Calculated properties

| compound | case | method | remark | result |
|---|---|---|---|---|
| gas-phase oxidative addition of HF at Rh(C2H4)(acac) to form RhH(C2H4)(acac)F | acac: acetylacetonate | PBE0-D3(BJ)//ωB97X-D3(BJ) | the same calculation in ωB97M-V missed its lab check on activation energies | H(TS) − H(separated reactants) at 298 K on the singlet (S = 0) surface 7.7 kJ mol⁻¹ |
| α-quartz SiO2(0001) (9.7 geminal silanols per nm²) with 9.7 OH per nm² replaced by F | one impact of a neutral 25 eV Ar atom, incident along the surface normal, aim point 0.1 Å from the topmost Si, trajectory 0.91 Å from F (1.3 Å above the top) and 0.10 Å from a top Si, T = 0 K, at peak force on the projectile | DFT (r2SCAN) | not checked against measurements; one trajectory, not a mean | potential energy change ΔE_pot from the resting slab and far-off projectile 6.76 eV |
| amorphous AlOF | ligand transfer F* + B(CH3)3 → CH3* + BF(CH3)2, which hands CH3 to a top Al atom (originally bonded to 4 F and 2 O), 1.39 nm² cell | ωB97M-V//r²SCAN+rVV10 | r2SCAN+rVV10 missed its lab check on barriers; includes a rearrangement after desorption; one site of one small amorphous model; the starting site has a lower form | largest cumulative energy rise from any state to a later one on the reaction and desorption pathway 1.54 eV |
| clean β-Ga2O3(010) slab | C atom (bonded to 3 H and O) of intact adsorbed MeOH, surface concentration Γ = 0.73 nm⁻² | r²SCAN ΔSCF on r²SCAN+rVV10 geometries | not checked against measurements; the surface is metastable, as it has a lower form | shift in carbon 1s binding energy from that of C bonded to 3 H and O in methanol vapor 0.12 eV; initial-state part of the C 1s shift (relative to C bonded to 3 H and O in gaseous MeOH) 1.43 eV; final-state (screening) part of the C 1s shift (relative to C bonded to 3 H and O in gaseous MeOH) -1.31 eV |
| gallium arsenide | interstitial chlorine, charge state +1, free-carrier scattering neglected, defect concentration 1 × 10²⁰ cm⁻³ | HSE06 (partly with r²SCAN force constants) + T-matrix and Boltzmann transport | the same calculation in r2SCAN missed its lab check on dopants that give free carriers; the defect's scattering is probably a little low; from a small supercell, whose images affect the defect strongly; rough, as an atom is too loosely held to be harmonic | lattice thermal conductivity at 300 K with defect scattering from force-constant changes only (defect mass neglected) 27.1 W/(m K) |
| 4H-silicon carbide | chlorine-carbon pair (Cl_C–C_Si), 4H polytype, charge 0, spin 1/2, on the hexagonal site of C and the quasi-cubic site of Si, about Cs symmetry, nucleus: C with 4 Si at 1.83 to 1.89 Å, 1.83 Å from the atom with the most spin | DD-PBE0 on HSE06 geometries | - | ¹³C isotropic hyperfine parameter a_iso 26.6 MHz; dipolar part of the ¹³C hyperfine interaction, (A∥ − A_iso)/2 1.92 MHz; net unpaired spin inside the atomic Voronoi polyhedron 0.030 electrons |
| corundum (aluminum oxide) | vacancy-lanthanum pair (v_O–La_Al), charge -1, spin 1/2, about C1 symmetry, nucleus: Al with 5 O at 1.85 to 2.08 Å, 2.85 Å from the atom with the most spin | DD-PBE0 on HSE06 geometries | - | ²⁷Al quadrupolar coupling constant -12.4 MHz; net unpaired spin inside the atomic Voronoi polyhedron 0.089 electrons |
| In-Zn-O in the amorphous phase (In:Zn at. ratio 5:1) | In atom (neighbours O at 2.07, 2.14, 2.16 and 2.33 Å; H at 1.81 Å; nearest metal Zn at 3.30 Å; 1.81 Å from the defect) at an O vacancy holding two H (charge +2; as one H on metal and a hydroxyl; the missing O was bonded to 3 In; nearest metals In at 1.9 Å, In at 2.2 Å, In at 2.7 Å, In at 3.1 Å and In at 3.3 Å) | LAK on r²SCAN geometries | such values missed their lab check, which had only other elements; a learned potential made the glass | ¹¹⁵In nuclear quadrupole coupling constant (C_Q) 153 MHz; asymmetry ηQ of the quadrupole coupling tensor 0.19 |